Simulation summary

| compound | system | method | remark | average bond length around N [Å] | N offset from the regular lattice position [Å] | ⟨d_NN⟩ of the replaced atom in the pure host [Å] |
|---|---|---|---|---|---|---|
| F-43m InP containing 3.1×10²⁰ cm⁻³ of N_P defects (1.56% of P sites) | neutral dopant in a periodic supercell, lattice parameters fixed at undoped r2SCAN+rVV10 values, -43m site symmetry | r2SCAN | not checked against measurements | 2.249 | 0.00 | 2.549 |